Simulation summary

- molybdenum trichloride (space group P6<sub>3</sub>/mcm, no. 193): r2SCAN+U+rVV10 mass density 3.29 g/cm³; vs observed: MoCl3 (phase not stated): density = 3.74 g/cm³
- scandium nickel copper silicide Sc<sub>3</sub>NiCuSi (space group P2<sub>1</sub>/m, no. 11), spin-unpolarized: r²SCAN mass density 4.50 g/cm³, cohesive energy (E<sub>coh</sub>) 4.74 eV/atom, electronic DOS g(E<sub>F</sub>) 0.78 per eV per atom
- Na-Pb compound NaPb (space group R-3m, no. 166): r²SCAN mass density 6.71 g/cm³, formation energy with respect to competing phases 48 meV/atom, cohesive energy (E<sub>coh</sub>) 2.17 eV/atom, electronic DOS g(E<sub>F</sub>) 0.10 per eV per atom
- Mg2MnH7 (space group Pmn21, no. 31): r²SCAN mass density 2.52 g/cm³, formation energy with respect to competing phases -8 meV/atom, cohesive energy (E<sub>coh</sub>) 2.52 eV/atom
- bismuth manganese selenide Bi<sub>2</sub>Mn<sub>3</sub>Se<sub>6</sub> (space group C222, no. 21): r2SCAN+rVV10 mass density 5.90 g/cm³, formation energy with respect to competing phases 103 meV/atom, cohesive energy (E<sub>coh</sub>) 3.48 eV/atom
- scandium iron silicide ScFeSi (space group Pnma, no. 62), spin-unpolarized: r²SCAN mass density 4.93 g/cm³, cohesive energy (E<sub>coh</sub>) 4.97 eV/atom, electronic DOS g(E<sub>F</sub>) 1.126 per eV per atom
- ZrNbTe<sub>2</sub>I<sub>2</sub> (space group Imm2, no. 44): r2SCAN+rVV10 mass density 6.20 g/cm³, formation energy with respect to competing phases 30 meV/atom, cohesive energy (E<sub>coh</sub>) 4.30 eV/atom
- Na-Pt-Pb compound NaPtPb (space group P4/nmm, no. 129): r²SCAN mass density 9.36 g/cm³, cohesive energy (E<sub>coh</sub>) 3.51 eV/atom, electronic DOS g(E<sub>F</sub>) 0.323 per eV per atom
- beryllium indium telluride BeIn<sub>2</sub>Te<sub>4</sub> (space group I-4, no. 82): r²SCAN mass density 5.49 g/cm³, formation energy with respect to competing phases -6 meV/atom, cohesive energy (E<sub>coh</sub>) 2.98 eV/atom
- Na2LiFeF6 (space group P21/c): r2SCAN+U mass density 3.33 g/cm³
- zirconium cobalt phosphide ZrCo<sub>4</sub>P<sub>2</sub> (space group P4<sub>2</sub>/mnm, no. 136): r²SCAN mass density 7.70 g/cm³, formation energy with respect to competing phases 73 meV/atom, cohesive energy (E<sub>coh</sub>) 5.17 eV/atom, electronic DOS g(E<sub>F</sub>) 0.53 per eV per atom
- sodium magnesium fluoride (space group Pm-3m, no. 221): r²SCAN mass density 2.95 g/cm³, formation energy with respect to competing phases 50 meV/atom, cohesive energy (E<sub>coh</sub>) 4.55 eV/atom; vs observed: NaMgF3 (neighborite, Pnma): density = 3.058 g/cm³ (X-ray density)
- BaReO<sub>3</sub>Cl<sub>3</sub> (space group Cc, no. 9): r2SCAN+rVV10 mass density 4.45 g/cm³, cohesive energy (E<sub>coh</sub>) 4.87 eV/atom
- Ti-Ni-Pd compound Ti<sub>2</sub>NiPd (space group Pmmn, no. 59): r²SCAN mass density 7.52 g/cm³, formation energy with respect to competing phases 56 meV/atom, cohesive energy (E<sub>coh</sub>) 4.95 eV/atom, electronic DOS g(E<sub>F</sub>) 0.97 per eV per atom
- Th-Pd compound Th<sub>3</sub>Pd<sub>5</sub> (space group P-62m, no. 189): r²SCAN mass density 11.65 g/cm³, formation energy with respect to competing phases -9 meV/atom, cohesive energy (E<sub>coh</sub>) 5.68 eV/atom, electronic DOS g(E<sub>F</sub>) 0.54 per eV per atom
- cesium calcium chloride (space group P6<sub>3</sub>/mmc, no. 194): r2SCAN+rVV10 mass density 2.94 g/cm³, formation energy with respect to competing phases 59 meV/atom, cohesive energy (E<sub>coh</sub>) 4.02 eV/atom; vs observed: CsCaCl3 (Pm-3m): density = 2.9 g/cm³